Relaxed structures from a DFT study of the gas-phase ligand exchange ReCl5 + Zn(C2H5)2 → Re(C2H5)Cl4 + Zn(C2H5)Cl

They can include metastable forms and fragments. Learned potentials proposed many of the starting structures.

A free molecule (2 C, 4 Cl, 5 H and 1 Re atoms, triplet), relaxed in ωB97X-D3(BJ):
12
pbc="F F F"
Re 0.594 -0.042 1.034
C 0.035 0.838 -0.735
H -0.523 1.767 -0.573
H 0.885 0.97 -1.414
C -0.835 -0.371 -1.044
H -0.491 -0.913 -1.934
H -1.901 -0.114 -1.095
H -0.804 -1.159 -0.242
Cl -1.236 0.984 1.981
Cl 2.308 -1.031 -0.142
Cl -0.027 -2.043 1.896
Cl 1.993 1.115 2.269

A free molecule (2 C, 4 Cl, 5 H and 1 Re atoms, singlet), relaxed in ωB97X-D3(BJ):
12
pbc="F F F"
Re 0.705 -0.153 0.952
C 0.222 0.657 -0.87
H 0.093 1.744 -0.818
H 0.923 0.355 -1.656
C -1.081 -0.129 -0.858
H -1.129 -0.863 -1.673
H -1.961 0.527 -0.832
H -1.211 -0.762 0.061
Cl 1.68 -1.879 -0.212
Cl -0.41 1.622 1.896
Cl 2.628 0.496 1.781
Cl -0.461 -1.616 2.228

The products' complex (4 C, 5 Cl, 10 H, 1 Re and 1 Zn atoms, triplet), relaxed in ωB97X-D3(BJ):
21
pbc="F F F"
Re 0.676 -1.637 -0.42
Cl 1.911 -0.874 1.458
Cl -1.158 -0.31 0.347
Cl 0.047 -3.361 1.022
Cl 1.666 0.483 -1.219
Cl 2.387 -2.848 -1.3
Zn 0.783 1.193 0.877
C 0.47 2.883 1.819
H 0.797 3.711 1.167
H 1.13 2.913 2.703
C -0.994 3.077 2.237
H -1.672 3.074 1.368
H -1.149 4.034 2.766
H -1.337 2.274 2.911
C -0.06 -1.312 -2.37
H 0.734 -1.348 -3.121
H -0.682 -0.417 -2.434
C -0.759 -2.585 -2.087
H -0.429 -3.433 -2.7
H -1.849 -2.494 -1.988
H -0.512 -3.021 -1.037

The reactants' complex (4 C, 5 Cl, 10 H, 1 Re and 1 Zn atoms, triplet), relaxed in ωB97X-D3(BJ):
21
pbc="F F F"
Re -1.753 -0.725 -2.024
Cl -1.884 0.376 0.003
Cl -2.168 -2.626 -1.014
Cl 0.307 -0.002 -2.287
Cl -1.631 -1.802 -4.035
Cl -3.429 0.488 -2.757
Zn 0.928 0.238 0.772
C 0.942 -1.723 0.901
H 1.971 -2.055 1.13
H 0.72 -2.163 -0.089
C -0.026 -2.29 1.95
H 0.226 -1.943 2.966
H -1.067 -1.978 1.76
H -0.02 -3.395 1.98
C 1.137 2.187 0.832
H 2.162 2.419 1.174
H 0.473 2.555 1.637
C 0.838 2.955 -0.463
H 1.529 2.673 -1.276
H 0.93 4.049 -0.333
H -0.184 2.76 -0.827

A free molecule (2 C, 4 Cl, 5 H and 1 Re atoms, triplet), relaxed in ωB97X-V:
12
pbc="F F F"
Re 0.592 -0.047 1.032
C 0.036 0.845 -0.74
H -0.523 1.775 -0.579
H 0.886 0.977 -1.422
C -0.831 -0.367 -1.042
H -0.489 -0.917 -1.931
H -1.901 -0.116 -1.091
H -0.796 -1.153 -0.233
Cl -1.244 0.984 1.984
Cl 2.313 -1.039 -0.148
Cl -0.033 -2.055 1.898
Cl 1.991 1.112 2.273
